Simulation summary

According to DFT-PBEsol, orthorhombic MoTiV in Imma has a formation energy per atom of 0.24 eV per atom.
According to r2SCAN+D3(BJ), Al3Ga3P2As2Sb2 in Pm (1 + 1 superlattice) (remark: doubtful: it includes the strain energy of another functional's geometry) has a formation energy per atom of -0.38 eV per atom.
At the PBE+D3(BJ) level, a sheet of BiSbSeTe2 shows a formation energy per atom of -0.16 eV per atom.
At the DFT-PBE level, monoclinic AsGaIn2PSb in Pm (m/n superlattice, m = 1, n = 1) (remark: doubtful: it includes the strain energy of another functional's geometry) shows a formation energy per atom of -0.16 eV per atom.